Computed values

When interstitial Cl in As2Te2Se (R-3m) is calculated with r2SCAN+rVV10, against HSE06's band edges (remark: relaxed again to a volume 8% larger than its try's), the position of the defect's donor level below E_CBM is 0.34 eV, the acceptor level above the VBM is 0.48 eV and the deepest defect level measured from the nearest band edge is 0.34 eV.
We ran r2SCAN+rVV10, against HSE06's band edges on the Pd_i defect in 2H-InSe (P63/mmc, hexagonal) and found that its position of the defect's donor level below E_CBM is 1.16 eV and its deepest defect level measured from the nearest band edge is 0.05 eV.